{"compound": "rutile germanium(IV) oxide", "system": "pair made of As at the Ge position and As at the Ge position, charge +1, spin 1/2, about C2v symmetry, nucleus: Ge with 6 O at 1.86 to 1.91 Å, 3.44 Å from the atom with the most spin, mean of 2 alike", "method": "DD-PBE0 on HSE06 geometries", "remark": "this charge is never the stable one", "germanium-73 quadrupole coupling constant (QCC) [MHz]": 18.0, "Voronoi atomic spin population ρ [electrons]": 0.006}